{"formula": "SrCa₃Pd₂Ni₂As₈", "sg": "Cm, no. 8", "xc": "MACE-MPA-0 (machine-learned potential)", "polycrystalline transverse sound velocity [km/s]": 1.888, "Debye temperature from elastic wave velocities [K]": 231.6}
{"formula": "RbKMgSnTe4", "sg": "I222", "xc": "SevenNet-l3i5 (machine-learned potential)", "polycrystalline transverse sound velocity [km/s]": 1.184, "Debye temperature from elastic wave velocities [K]": 119.0}